Calculated properties

compound; symmetry; system; functional; remark; principal ⁶⁹Ga hyperfine value (smallest in size) [MHz]; principal ⁶⁹Ga hyperfine value (middle in size) [MHz]; principal ⁶⁹Ga hyperfine value (largest in size) [MHz]
hexagonal GaN; -; Mn on the Ga site adjacent to a Ga-site vacancy (Mn_Ga–V_Ga), charge +1, spin 2, about C1 symmetry, nucleus: Ga with 4 N at 1.92 to 1.95 Å, 5.57 Å from the atom with the most spin; HSE06; "a state with opposed spins is lower; the ground state is unsure; the isotropic part lacks core polarization"; -24.5; -24.8; -25.2
β-Ga2O3; C2/m; Rh on Ga's site, charge +2, spin 1, on the Ga site with 6 O at a mean 2.00 Å, about Cs symmetry, nucleus: Ga with 4 O at 1.81 to 1.91 Å, 3.41 Å from the atom with the most spin, mean of 2 alike; HSE06; the isotropic part lacks core polarization; -13.1; -15.4; -15.8
zinc-blende GaAs; F-43m; Pt on Ga's site, charge +1, spin 1, about Cs symmetry, nucleus: Ga with 4 As at 2.44 to 2.47 Å, 4.04 Å from the atom with the most spin, mean of 3 alike; HSE06; "the ground state is unsure; sensitive to the k-mesh; rough, as it's sensitive to the k-mesh; the isotropic part lacks core polarization"; 30.3; 31.0; 41.4